DFT results

Q: What does RPBE on rescaled rev-vdW-DF2 geometries give for Si in place of one Mo atom 2.4 Å below the Si-terminated hexagonal MoSi2(10-11) surface (remark: the same calculation in rev-vdW-DF2 missed its lab check on pure metals)?
A: The substitutional energy of Si at the Mo site (μ_Si and μ_Mo from the pure solids) is 3.14 eV and the segregation energy ΔE$_{seg}$ referenced to a like site 4.6 Å beneath the surface (negative values favour this site) is -0.97 eV.